Q: What does r²SCAN on HSE06 geometries give for Hg on Al's site in alpha-Al2O3 (R-3c) (charge +1, spin 1, about C3 symmetry, nucleus: O with 4 Al at 1.86 to 1.98 Å, 4.74 Å from the atom with the most spin, mean of 3 alike)?
A: The quadrupole coupling eQVzz/h of ¹⁷O is 2.03 MHz and the net spin on the atom (in its Voronoi cell) is 0.029 electrons.

Task: estimate the DD-PBE0 on HSE06 geometries result for Y_Hf-F_O in m-hafnia (charge +1, spin 1/2, on the O site with 3 Hf at a mean 2.08 Å, about C1 symmetry, nucleus: O with 3 Hf at 2.04 to 2.16 Å, 2.83 Å from the atom with the most spin) (remark: the sign means little, as η is near 1).
Answer: quadrupole coupling eQVzz/h of ¹⁷O -1.08 MHz